{"formula": "triclinic Ba₆Al₄(B₆O₁₃)(B₆O₁₄)(BO₃)₂", "sg": "P-1", "xc": "r2SCANh", "ΔEf [eV per atom]": -2.99}
{"formula": "trigonal Cs₃Sb₂Cl₉", "sg": "P321", "xc": "RPBE", "ΔEf [eV per atom]": -1.43}